the learned potential PET-MAD, at its own relaxed structure and not DFT's gives SrSnAs2 (space group P21/m) a mean atomic volume of the MLFF-optimized structure of 27.58 Å3/atom, a MLIP formation energy (MLIP-relaxed structures) of -0.546 eV per atom and a MLIP energy above competing phases (MLIP-relaxed structures) of 202 meV atom⁻¹.
r2SCAN predicts that the (010) surface of CsScO2 (space group Cmce) has an IP of 3.96 eV.
r2SCAN predicts that the Ni-W-Al compound Ni2WAl (space group P-1) has a V/N of 12.5 Å3/atom.
r2SCAN predicts that the chromium gallium germanide CrGa4Ge (space group C2/m) has a crystallographic density Dx of 6.08 g/cm^3, an E_hull (compound itself excluded from the hull) of 59 meV atom⁻¹, a cohesive energy (E_coh) of 3.15 eV per atom and a DOS at the Fermi level of 0.17 per eV per atom.
r2SCAN predicts that the lead mercury fluoride Pb2HgF6 (space group Cmce) has a V/N of 15.5 Å3/atom.
PBEsol+DMFT at 600 K gives La2Nb2O7 (space group Fd-3m) (double counting: following, bands: pbesol, kelvin: 600) a magnetic-ion contribution to the states at the poorer edge of the DMFT gap (0 if there is no gap or a wide band sets it) of 0.00 %.
r²SCAN+rVV10 gives the titanium tantalum nitride TiTa3N6 (space group P21/c) a magnetic moment of 0.00 μB/atom.
r2SCAN gives the Hf-Fe-Pd compound HfFe2Pd5 (space group I4/mmm) a heat of formation of -0.45 eV per atom.
BEEF-vdW against the same mixture relaxed again predicts that Ca2ScS3 (space group P-3m1) (compare: mixture) has a ΔE vs. competing-phase mixture (BEEF-vdW) of 48 meV atom⁻¹.
r2SCAN gives the Ti-Ru-Cu compound Ti4Ru3Cu3 (space group P21/m) a V/N of 13.7 Å3/atom.
r2SCAN gives the Dy-Pt-Au compound DyPtAu (space group P-62m) a K0 of 129 GPa.
r²SCANh gives GaTi2SbO8 (space group P2/m) a magnetic moment of 0.00 μB/atom.
r²SCAN+DMFT at 600 K with a fixed double counting gives Y2Co2Ru (space group C2/c) (double counting: fixed, bands: r2scan, kelvin: 600) a magnetic-ion contribution to the states at the poorer edge of the DMFT gap (0 if there is no gap or a wide band sets it) of 0.00 %.
HSE06 gives β-Fe2O(PO4) a calculated energy band gap of 0.00 eV.
derived from diffusion Monte Carlo on cohesion (with LDA's fixed nodes) and from the RPA on formation and cohesion (on r²SCAN's orbitals) gives Sr2MgP2 (space group Cmc21) an amount by which the random phase approximation underestimates the cohesive energy of 0.06 eV per atom.
LDA predicts that the Ti-V-W compound TiV4W3 (space group P-4m2) has a magnetic moment of 0.00 μB/atom.
r2SCAN gives the zinc rhodium oxide ZnRh2O5 (space group Pmn21) (remark: the magnetic order is undecided) a largest atomic magnetic moment of 0.43 μB, a volume magnetization μ0M of 0.05 T, an abs(P(EF)) of 4 % and an energy by which FM order is favored over the best competing order of -1 meV per magnetic atom.
r²SCAN+U predicts that CuMgFeO3 (space group Cm) has a magnetic moment of 0.00 μB/atom.
r²SCAN+rVV10 gives Sc(AsF6)F2 (space group P21) a magnetic moment of 0.00 μB/atom.
r²SCAN+rVV10 gives the copper zinc tin oxide Cu2ZnSnO4 (space group Pbcn) a heat of formation of -1.30 eV per atom.
r2SCAN predicts that the Ba-Cr-Fe compound BaCr5Fe3 (space group P-3m1) (remark: the magnetic order is undecided) has a magnetic moment of 0.48 μB/atom.
r2SCAN predicts that the yttrium copper silicide YCu2Si (space group Cmcm) has a V/N of 16.8 Å3/atom.
r2SCAN gives the lanthanum manganese aluminum nitride LaMn3AlN4 (space group P21/c) a calculated energy band gap of 0.55 eV.
r2SCAN gives KLi2BaNb2As4 (space group P-4m2) a V/N of 24.4 Å3/atom.